Calculated properties

crystal & symmetry & measured & theory & B_0 [GPa] \\
\hline
tetragonal Ir3ZnGa2 & P4/mmm & - & HSE06 & 242 \\
TiTaNbC3 & P-3m1 & - & PET-OMat-S (machine-learned potential) & 279 \\
monoclinic CsRbThSrS4 & P2/m & - & MACE-MPA-0 (machine-learned potential) & 36 \\
orthorhombic FrK3Cl4 & Cmmm & - & PBEsol & 17 \\
tetragonal TaIrRhIn & I-4m2 & - & MACE-MPA-0 (machine-learned potential) & 241 \\
tetragonal Cs2K2OAt2 & I4/mmm & - & PBE0 & 10 \\
cubic Au3VTe4 & P-43m & - & HISS & 29 \\
orthorhombic SrAu2AlSn & Imm2 & - & PBEsol & 70 \\
rhombohedral Ta2CoAl3 & R-3m & - & HSE06 & 189 \\
hexagonal Y3ZnIn2Al3 & P-62m & - & PBEsol & 75 \\
monoclinic In3Ga4PAs6 & Cm & - & PET-OMat-S (machine-learned potential) & 55 \\
Na2Hf2O5 & C2/m & - & PBEsol & 46 \\
orthorhombic V6Cu3Ag & Amm2 & - & PBEsol & 183 \\
La6Sb3Se2S & C2/m & - & MACE-MPA-0 (machine-learned potential) & 59 \\
orthorhombic La2SnSi3Sb2 & Fmmm & - & PBEsol & 72 \\
orthorhombic FrTl2NbSe2S2 & Fmm2 & - & PBEsol & 21 \\
rhombohedral BiSbIn2O6 & R3 & - & MACE-MPA-0+D3(BJ) (machine-learned potential) & 70 \\
orthorhombic BaZnIn2Ge & Imm2 & - & PET-OMat-S (machine-learned potential) & 37 \\
orthorhombic ZnSiSbAs & I212121 & - & PBEsol & 64 \\
rhombohedral NbAgCoNi3 & R3m & - & MACE-MPA-0 (machine-learned potential) & 203 \\
PdAl2 & P-62m & - & PBEsol & 131 \\
rhombohedral NaPSe2 & R-3m & - & PBEsol & 48 \\
tetragonal CaAgCu & P4/nmm & - & PBEsol & 54 \\
NbMo & Cmmm & - & r2SCAN & 225 \\
tetragonal LuRhAu2 & P4/mmm & - & HISS & 151 \\
tetragonal Mg2LuZn4 & I4/mmm & - & PBEsol & 67 \\
Pb3GeSi6 & R3m & - & PET-OMat-S (machine-learned potential) & 50 \\
bromellite (BeO) & - & bulk modulus 220 GPa (room temperature or extrapolated to static limit) & PBEsol & 217 \\
trigonal Ga2AlAs3 & P31m & - & PBEsol & 70 \\
trigonal BAl2P2As & P3m1 & - & PBEsol & 92 \\
monoclinic Au4CuIn & C2/m & - & PBEsol & 150 \\
trigonal W2HfSi2C5 & P3m1 & - & PET-MAD-S 1.6 (machine-learned potential) & 205 \\